| crystal | symmetry | case | functional | remark | result | lab value |
|---|---|---|---|---|---|---|
| monoclinic CsKSe3 | Cm | - | PET-OMat-S+D3(BJ) (machine-learned potential) | - | shear modulus (VRH average) 7.43 GPa; VRH Young's modulus 19.17 GPa; largest normal-mode wavenumber at the simulation cell's Brillouin-zone center 238.1 cm^-1; Poisson's ratio from the Hill-averaged bulk and shear moduli 0.291; v_L (polycrystal) 2.501 km s⁻¹; transverse sound velocity v_t of the polycrystalline aggregate 1.359 km s⁻¹ | - |
| orthorhombic TlIn | Imma | (110) facet, 8.4 Å slab | DFT (PBE) | - | work function 3.78 eV | - |
| MgSO4 | Cmcm | - | DFT (PBEsol) | - | formation energy -2.05 eV/atom | formation enthalpy -1284.9 kJ/mol (298 K) |
| tetragonal Ba2ZrNbO6 | P4/mmm | neutral O-site vacancy (next to 1 Nb and 1 Zr), 30-site supercell | DFT (PBEsol) | - | N(E) within ~0.4 eV of E_F 0.270 states/eV per atom | - |
| FeNiP4 | P2/m | (110) surface, 10.0 Å film | DFT-LDA | doubtful | work function 5.32 eV | - |
| SrF2 | Pnma | (001) surface, 14.8 Å film | DFT (PBEsol) | - | surface energy 0.54 J m⁻² | SrF2 (fluorite, Fm-3m): surface energy 0.42 J/m² (controlled cleavage) |
| orthorhombic Ti3CN2 | Immm | (001) facet, 18.2 Å slab | WC | - | N(E) within ~0.2 eV of E_F 0.372 states/eV per atom | - |
| orthorhombic TiIrSi2 | Pmn2_1 | (100) facet, 3.9 Å slab | DFT (PBEsol) | - | avg. NN distance r_NN 2.438 Å; vertical distance between the film's topmost and bottommost nuclei 2.314 Å; minimum atomic pair distance r_min 2.406 Å | - |
| orthorhombic TiPtSi | Pnma | (010) facet, 5.7 Å slab | DFT (PBE) | - | surface energy 2.22 J m⁻² | - |
| orthorhombic VTiO4 | Cmmm | (100) facet, 9.8 Å slab | PET-OMat-S (machine-learned potential) | - | surface energy 0.71 J m⁻² | - |
| nickel | - | (111) facet, 5.9 Å slab | revPBE | doubtful: it includes the strain energy of another functional's geometry | surface energy 1.68 J m⁻² | Ni (Fm-3m): mean surface energy 2.28 J/m² (crystal-vapor) |
| HfZrGe2O8 | I-4 | - | MACE-MPA-0+D3(BJ) (machine-learned potential) | - | bulk modulus 220 GPa | - |
| PdAuSn8 | C222 | (010) surface, 17.7 Å film | DFT (PBE) | - | N(E) within ~0.2 eV of E_F 0.463 states/eV per atom | - |
| ZrAs2 | Pnma | (001) surface, 4.6 Å film | DFT (PBE) | - | work function 4.90 eV | - |
| rhombohedral SnSb2Se2Te2 | R3m | atomically thin sheet, layer number N = 1 | DFT-LDA | doubtful | VBM depth below vacuum 4.88 eV | - |
| monoclinic Pb6S5Se | C2/m | (010) facet, 12.6 Å slab | HSE06@PBE | - | EA 3.37 eV | - |
| rutile MgF2 | P42/mnm | (101) surface, 10.3 Å film | PET-MAD-S 1.6 (machine-learned potential) | - | surface energy 0.90 J m⁻² | - |
| hexagonal hafnium ditelluride | P6_3mc | atomically thin sheet, layer number N = 1 | PBE+D3(BJ) | - | work function 4.69 eV | - |
| wurtzite ZnS | P63mc | (10-10) surface, 13.1 Å film | HSE06@PBE | - | VBM depth below vacuum 6.78 eV | ZnS (phase not stated): ionisation energy 7.5 eV |
| orthorhombic Ga2PSb | Pmn2_1 | (110) facet, 10.7 Å slab | HSE03 | - | calculated smallest valence-to-conduction band gap at the same k-point 1.415 eV | - |
| trigonal CuZnS2 | P3m1 | Sb-on-Cu substitution, (0001)-oriented, in-plane biaxial strain of +2%, 1 of 9 sites doped | DFT (PBE) | - | N(E) within ~0.4 eV of E_F 0.375 states/eV per atom | - |
| tetragonal niobium phosphide | I4_1md | neutral Nb-site vacancy, 36-atom supercell, P-rich conditions | DFT (PBE) | doubtful | energy of formation 2.40 eV | - |
| MAX-phase niobium gallium carbide | - | B-on-C substitution, 1 in every 8 substituted | WC | - | N(E) within ~0.4 eV of E_F 0.407 states/eV per atom | - |
| Cs2H4AsPO8 | Pm | - | r²SCAN+D3(BJ) | doubtful | harmonic average of the effective mass of holes over crystal directions 6.580 m0 | - |